Within revTPSS, RaCaScSbO6 in F-43m, #216 (remark: doubtful: the cell and its end members may not have kept one structure) is found to have an alloy formation enthalpy from the Fm-3m parent compounds Ra2ScSbO6 and Ca2ScSbO6 of 20.14 meV per atom.